Calculated properties

According to DFT-LDA, neutral interstitial carbon (C_i) in orthorhombic WMoC2 [Pmm2] (32 atoms per supercell, pure elements as reference) (remark: doubtful: it includes the strain energy of another functional's geometry) has a defect formation enthalpy ΔH_f of 4.05 eV. According to SCAN, the (001) surface plane of SC16 gallium arsenide (10.6 Å thick) has an electron affinity χ of 4.20 eV. As measured, GaAs (F-43m) has an electron affinity of 4.07 eV (300 K).